DFT results

α-cristobalite SiO2(101) with 4.9 single silanols per nm², band of the C-C stretch of CH3 bonded to C (mixed with the rock of CH3 bonded to C; the lower in wavenumber of 2 such; 3 modes per cell) at the reacting site after the step O-H* + Hf(OEt)4 → O-Hf(OEt)3* + EtOH, 1.6 nm² cell by r2SCAN+rVV10 (remark: not checked against measurements; the product may have lower forms) => infrared intensity (per cell, field normal to the surface) 17 km/mol